First-principles data

ThOI2 in R3m, rhombohedral, sheet, 1-layer | rVV10 | enthalpy of formation: -2.52 eV/atom
In6Al7 in R-3m, rhombohedral | PBEsol | enthalpy of formation: 0.10 eV/atom